cubic iridium (space group Fm-3m, no. 225), free-standing (111) nanofilm (thickness 1.11 nm), thickness: 5 atomic layers, adsorbate: H (ordered, top side only), coverage: 7.8 atoms/nm² by RPBE on rescaled r²SCAN geometries (remark: this method missed its lab check on elements' work functions) -> WF (avg. of top and bottom faces) 5.38 eV